Formula, Symmetry, Functional, Result
PtPdRu2Si4, Pm, MACE-MPA-0 (machine-learned potential), G_VRH 82.28 GPa; VRH-averaged elastic modulus E 213.7 GPa
rocksalt LaN, -, PET-OMat-S (machine-learned potential), G_VRH 65.03 GPa; VRH-averaged elastic modulus E 164.8 GPa; elastic modulus C11 201.1 GPa; elastic modulus C12 76.67 GPa; elastic modulus C44 66.99 GPa; Poisson's ratio (Voigt–Reuss–Hill average) 0.267
ordered Zr0.5Ti0.5N, P4/mmm, PET-OMat-S (machine-learned potential), G_VRH 134.7 GPa; VRH-averaged elastic modulus E 343.5 GPa; elastic modulus C11 425.9 GPa; elastic modulus C12 202.5 GPa; elastic modulus C13 133.1 GPa; elastic modulus C33 503.6 GPa
BaMnPb2, I4/mmm, PET-OMat-S (machine-learned potential), G_VRH 8.64 GPa; VRH-averaged elastic modulus E 23.24 GPa; Poisson's ratio (Voigt–Reuss–Hill average) 0.345; longitudinal sound velocity vl (polycrystalline) 2.212 km s⁻¹; aggregate shear-wave velocity VS 1.077 km s⁻¹; Debye temperature (elastic) 111.4 K